DFT results

Crystal, Symmetry, Case, Functional, Remark, Result
amorphous In-Ga oxide (In:Ga = 1:2), -, "Ga atom (bonded to 5 O at 1.83 to 2.11 Å), defect-free, quenched sample 6", HSE06 on r2SCAN geometries, such values missed their lab check; a learned potential made the glass, ⁷¹Ga quadrupolar coupling constant C_Q -27.0 MHz
alpha-Al2O3, R-3c, "Mg at an interstitial site (Mg(i)), q = +2", HSE06 (partly with r2SCAN force constants) + T-matrix, not checked against measurements; the defect's scattering is probably a little low; a charged defect's resonance can depend on the cell's size, "minimum resonant phonon-scattering frequency, sharp or broad, from the phase shifts δ(ω) 7.3 THz"
rhombohedral LaAlO3, R-3c, "N on O's site, net spin 1 μB at charge 0 and 0 μB at charge -1", r2SCAN, such values missed their lab check, emission FWHM at 0 K for electron capture in charge state 0 0.51 eV
reaction Mo((CH3)3CN)2(N(CH3)2)2(g) + 2 SiH4(g) → MoSi2(s) + 2 CH3C(CH2)CH3(g) + 2 CH3NCH2(g) + 6 H2(g) + N2(g), -, -, rev-vdW-DF2, "this method missed its lab check, putting depositions too far uphill", electronic contribution to the reaction energy 2.15 eV; Gibbs free energy of reaction at 200 °C and 1 bar partial pressure of each gas -3.83 eV; Gibbs free energy of reaction at 300 °C and 1 bar partial pressure of each gas -4.90 eV; Gibbs free energy of reaction at 400 °C and 1 bar partial pressure of each gas -5.98 eV
gas-phase ion-pair formation e⁻ + As(NMe2)3 → As(NMe2)2⁻ + NMe2⁺ (rearranged) + e⁻, -, -, B2GP-PLYP-D3(BJ)//ωB97X-D3(BJ), not checked against measurements, reaction threshold energy from thermochemistry at 0 K 7.39 eV
amorphous Ga-Zn oxide (Ga:Zn = 1:5), -, "O atom (bonded to 4 Zn; 3.72 Å from the defect) at an O vacancy (charge +2; the missing O was bonded to 4 Zn; nearest metals Zn at 2.1 Å, Zn at 2.4 Å, Zn at 2.5 Å, Zn at 2.5 Å and Zn at 3.0 Å)", r2SCAN, such values missed their lab check; a learned potential made the glass, oxygen-17 quadrupolar coupling C_Q -1.55 MHz; asymmetry parameter of the nuclear quadrupole interaction 0.76
second transition state in the aqueous cleavage of the Si-O bond of Si(NH2)3-OSiH3 (a cluster model of silicon oxynitride) by HO2⁻ (keeping its O-O bond), -, "3 further explicit waters, etchant at 1 mol/L, associative path; at this point: H transfer", ωB97M-V/SMD//B3LYP-D4, -, WBI of the Si–O bond to the leaving group 0.49; IAO partial charge of the central Si 1.74 e; charge of the departing O atom in the intrinsic atomic orbital basis -1.02 e
ordered Mg0.75Cd0.25Te, P-43m, "K at an interstitial site (K(i)), ordered alloy, under the most favorable growth conditions for the defect, Δμ_K = -1.57 eV relative to the elemental phase", r2SCAN+rVV10 with HSE06 band edges, a lower state may be missing; not checked against measurements, "E_f(q = +1, EF = E_VBM) -0.04 eV; defect formation enthalpy with the Fermi energy at midgap 1.33 eV"
interfacial Mg in the Ir(111)/bcc-Ta(110) coincidence-lattice supercell, -, "1 solute per 0.77 nm², 6:5 surface unit cell match, twist angle 19.5°, Ta strain 0.8% and -1.3%", RPBE, "not checked against measurements; an idealized interface, with no sites tried inside the Ta", "E_seg at the most favorable segregation site, relative to a substitutional site in bulk Ir (negative if bound) -0.12 eV"
cubic Y2O3, Ia-3, "Hf-N pair (HfY–NO), charge 0, on the Y site with 6 O at 2.25 to 2.33 Å, atom: Hf with 1 N at 2.03 Å and 5 O at 2.12 to 2.24 Å, part of the defect", HSE06 ΔSCF on r2SCAN geometries, "such values missed their lab check, which had only other elements; the frozen core may make Hf's shifts 10 to 20% too large", ΔEB(Hf 4f) relative to Hf_Y (q = +1) -1.00 eV
Al1 As1, F-43m, "B substituting for Al at the As core of a 90° Shockley partial, Burgers vector 1/6⟨112⟩, line along ⟨110⟩, glide plane (111), core structure: glide set, with the double-period reconstruction, one defect per 16.1 Å of line", HSE06 on r2SCAN geometries, the same calculation in r2SCAN missed its lab check in Si, binding energy to the dislocation in charge state 0 (positive = attractive) 0.47 eV
Al1 N1, P6_3mc, "periodically ordered alloy containing 1 C_N per 8 N lattice sites, wurtzite structure, neutral Al8N7C supercell, space group Cm, uniaxial tension along [0001], all other stress components relaxed", r2SCAN, "the structure may change to another form before the highest stress; the cell distorts with no load, and only one orientation of that was followed", total magnetic moment of the 16-atom cell at a tensile strain of 5.9% 1 μ_B; total magnetic moment of the 16-atom cell at a tensile strain of 8.4% 1 μ_B; total magnetic moment of the 16-atom cell at a tensile strain of 10.9% 1 μ_B; total magnetic moment of the 16-atom cell at a tensile strain of 13.4% 1 μ_B; total magnetic moment of the 16-atom cell at a tensile strain of 15.9% 1 μ_B
"Cl/Mo3Si(110) (adatom, Si-terminated surface, preadsorbed Mo at 17.7 nm⁻²)", -, cell cross-section 1.35 nm^2, rev-vdW-DF2, this method missed its lab check on clean surfaces, adsorption energy E_ads (negative = bound) -5.17 eV; change in adsorption energy relative to the clean surface (positive = weaker binding) -1.82 eV
Ge(001)-(2×1) with all other surface sites capped by H, -, "reaction SiH2Cl2(g) → SiH2Cl* + Cl* (dissociative adsorption; SiH2Cl goes to the Ge atom and Cl to the Ga atom) at the two atoms of one dimer (bare Ge and bare Ga), periodic surface cell, 2.56 nm²", transition-state theory on RPBE//r2SCAN+rVV10, r2SCAN+rVV10 missed its lab check on barriers, "log10 of the number of barrier crossings per second per free site from the gas at 1 Torr, 300 °C -5.3; log10 of the number of barrier crossings per second per free site from the gas at 1 Torr, 400 °C -4.3; log10 of the number of barrier crossings per second per free site from the gas at 1 Torr, 500 °C -3.5"
the aqueous cleavage of the Si-O bond of Si(OH)F2-OSi(OH)3 (a cluster model of SiO2) by OH⁻ with N(CH3)4⁺, -, "3 further explicit waters, etchant at 1 mol/L, its parts already together, associative path", ωB97M-V/SMD//B3LYP-D4, this method missed its lab check, E_elec(PC) rel. to isolated reactants -121.6 kJ/mol
one Re atom on free-standing monolayer 1H-MoSe2 with a vacancy of one Mo and all its six Se neighbours, -, -, HSE06+rVV10 on r2SCAN+rVV10 geometries, the same calculation in r2SCAN+rVV10 missed its lab check; includes a lasting relaxation of the sheet; the empty opening is metastable, "energy of the transition state for crossing the sheet, with the free atom as zero -5.86 eV; energy at the top of the pass-through path measured from the adatom state on the pristine monolayer -4.84 eV"
a-SiO2 with an areal fluorine density of 4.1×10¹⁴ cm⁻², -, "ligand transfer F* + Ga(NMe2)3 → NMe2* + GaF(NMe2)2, which hands NMe2 to a top Si atom (originally bonded to 3 O and 1 F), 1.45 nm^2 surface supercell", HSE06-D3(BJ)//r2SCAN+rVV10, "not checked against measurements; one patch of a glass that a learned potential made; other bonds change too; the surface is metastable, as it has a lower form", "overall reaction energy, separated reactants to separated products -0.04 eV; energy change from the separated reactants to the products as adsorbed, desorption not included -0.97 eV; desorption energy of the product molecule 0.92 eV"
"fully hydrogen-covered diamond(111), a single H on each outermost C", -, "etch step (*C)2CH2 + H(g) → (*C)CH3 + *C• (H• breaking the C-C back bond; once the site has reacted with 1 H2), 0.88 nm^2 surface supercell", r2SCAN+rVV10, -, ΔE_ZPE for the barrier measured from the adsorbed state -0.01 eV; ZPE correction to ETS (referenced to separated reactants) 0.05 eV; ZPE contribution to the adsorption energy of the unreacted adsorbed state 0.05 eV
reaction Ni(iPr-amd)* + H* → Ni* + HiPr-amd* on Al-terminated Ni2Al3(10-11), -, "HiPr-amd: N,N'-diisopropylacetamidine, iPr-amd: N,N'-diisopropylacetamidinate", optB88-vdW//rev-vdW-DF2, this method puts whole depositions too far uphill, ΔEr (each adsorbed species calculated separately) 0.50 eV
one adsorbed Zr atom on an Rh(100) substrate, -, -, r2SCAN+rVV10, this method missed its lab check on barriers; the program warned about an electronic state, adatom migration barrier for hopping in the most favourable direction 0.774 eV
"initially bare TiN(100), after adding 8.4 O per nm²", -, "one impact of a neutral 25 eV Ar atom, incidence along the surface normal, impact parameter 1.91 Å with respect to O at height 0.2 Å and 0.89 Å with respect to N at depth 2.0 Å, surface temperature 0 K, depth counted downward from the top host atom", r2SCAN molecular dynamics, "one trajectory, not a mean", "E_kin,proj(t = 39.2 fs) 6.17 eV; E_kin,proj(t = 129 fs) 0.79 eV; E_kin,proj(t = 208.9 fs) 1.31 eV; E_kin,proj(t = 258.9 fs) 1.32 eV; E_kin,proj(t = 334.5 fs) 1.34 eV"
amorphous indium gallium zinc oxide with an atomic ratio of In:Ga:Zn = 1:1:2, -, "In atom (bonded to 5 O; 2.96 Å from the defect) at an O vacancy with one H 3.1 Å away (charge -1; as H on metal; the missing O was bonded to 2 Ga and 1 Zn; the metals nearest to the vacant site are In at 1.8 Å, Zn at 2.1 Å, Ga at 2.7 Å, In at 3.0 Å and Ga at 3.1 Å)", r2SCAN, "such values missed their lab check, which had only other elements; a learned potential made the glass; it may ionize in a larger cell; metals trap two of the electrons, and in HSE06 such forms are almost never as stable as charge +1; the sign means little, as η is near 1", QCC C_Q for In-115 -234 MHz; asymmetry parameter of the nuclear quadrupole interaction 0.91
product complex of the gas-phase ligand exchange Zr(N(CH3)2)4 + SiH2Cl2 → Zr(N(CH3)2)3Cl + SiH2ClN(CH3)2, -, spin-zero state, ωB97M-V//ωB97X-D3(BJ), not checked against measurements, H − H(separated reactants) at 298 K -146.7 kJ/mol
Ir1 O2, P4_2/mnm, interstitial Na diffusion, PBEsol on r2SCAN geometries, not checked against measurements, "migration energy along [001] 0.22 eV; upper-bound activation energy for migration in three dimensions 3.19 eV; transition-state solution energy of Na, highest saddle, vs. elemental bulk Na 1.75 eV"
amorphous indium gallium zinc oxide with an atomic ratio of In:Ga:Zn = 4:1:1, -, "In atom (bonded to 6 O; 3.66 Å from the defect) at an O vacancy holding one H (charge -1; as H on metal; the missing O was bonded to 4 In; nearest metals In at 1.6 Å, In at 2.0 Å, In at 2.3 Å, In at 2.7 Å and In at 3.8 Å)", r2SCAN, "such values missed their lab check, which had only other elements; a learned potential made the glass; it may ionize in a larger cell; metals trap two of the electrons, and in HSE06 such forms are almost never as stable as charge +1", QCC C_Q for In-115 146 MHz; asymmetry parameter of the nuclear quadrupole interaction 0.57
gaseous GaMe3(thf)⁻, -, "doublet, in loosely held pieces, anion of: trimethyl(tetrahydrofuran)gallium", ωB97X-D3(BJ), the ion is at best metastable, Hirshfeld atomic charge of Ga 0.08 e; unpaired spin population on gallium from Hirshfeld analysis 0.68
vitreous La2O3, -, "reaction La-O + H2O → La-OH + H-O of one molecule with one La-O bond, attack at the La of one LaO7 unit, on a typical 2.34 Å bond whose leaving O is shared by 4 La at 96°, 102° and 102° to it", r2SCAN+rVV10, this method missed its lab check on reaction energies; a learned potential made the glass; other bonds change too; the search is unsure in glasses with a metal; the attacked bond doesn't fully break; the search may have missed a lower form, Gibbs free energy of reaction at 25 °C with each gas at 1 bar 0.03 eV; Gibbs free energy of reaction at 400 °C with each gas at 1 bar 0.70 eV; Gibbs free energy of reaction at 900 °C with each gas at 1 bar 1.54 eV
In-Zn-O in the amorphous phase (In:Zn at. ratio 2:1), -, "O atom (bonded to 4 In; 2.94 Å from the defect) at an O vacancy (charge 0; the missing O was bonded to 3 In; nearest metals In at 1.6 Å, In at 2.0 Å, In at 2.4 Å, Zn at 3.1 Å and In at 3.5 Å)", r2SCAN, such values missed their lab check; a learned potential made the glass, oxygen-17 quadrupolar coupling C_Q 2.13 MHz; asymmetry parameter of the nuclear quadrupole interaction 0.23
beta-Ga2O3, C2/m, "Li on Ga's site next to Sn on Ga's site, charge 0, spin 1/2, on the Ga site with 6 O at a mean 2.00 Å and the Ga site with 6 O at a mean 2.00 Å, about C1 symmetry, nucleus: Ga with 6 O at 1.93 to 2.05 Å, 2.05 Å from the atom with the most spin", r2SCAN on HSE06 geometries, -, ⁶⁹Ga quadrupole coupling constant 17.1 MHz; Voronoi spin population of the atom -0.007 electrons
amorphous-phase In2O3, -, "In atom (with a share of the trapped electrons; neighbours O at 2.08, 2.13, 2.17 and 2.59 Å; nearest metal In at 2.89 Å; 1.43 Å from the defect) at an O vacancy with one H 3.3 Å away (charge -1; as H on metal; the missing O was bonded to 3 In; the metals nearest to the vacant site are In at 1.4 Å, In at 1.9 Å, In at 2.3 Å, In at 3.1 Å and In at 3.8 Å)", r2SCAN, "such values missed their lab check, which had only other elements; a learned potential made the glass; metals trap two of the electrons, and in HSE06 such forms are almost never as stable as charge +1", QCC C_Q for In-115 245 MHz; asymmetry parameter of the nuclear quadrupole interaction 0.68
amorphous In-Ga-Zn oxide (In:Ga:Zn = 1:2:1), -, "O atom (neighbours Ga at 1.95 Å (which has 4 O), Ga at 1.95 Å (4 O), In at 2.25 Å (5 O), Zn at 2.32 Å (4 O); 1.58 Å from the defect) at an O vacancy (charge +2; the missing O was bonded to 1 In, 1 Ga and 1 Zn; nearest metals Ga at 1.9 Å, Zn at 2.1 Å, In at 3.0 Å, In at 3.1 Å and In at 3.4 Å)", r2SCAN, "not checked against measurements; a learned potential made the glass; the structure isn't a minimum in HSE06; includes a lasting rearrangement of the glass; without the cell's charged background, about 0.2 eV higher per unit of positive charge; with the core hole its sign may differ", "O 1s binding energy shift without final-state effects, relative to the O average in the defect-free film 1.28 eV; initial-state O 1s core-level binding energy shift relative to the same atom in the defect-free structure 1.25 eV"
interstitial H in amorphous In-Hf-Zn oxide (In:Hf:Zn = 3:1:2), -, "145-atom sample no. 6, Fermi level at the conduction band minimum, against ½H2", DD-PBE0, "a learned potential made the glass; the activation energy is too high, to judge by measurements on In-Ga-Zn oxides; corrected for the glass's own relaxation", "formation energy of the most stable site plus percolation barrier for migration, charge +1 0.77 eV"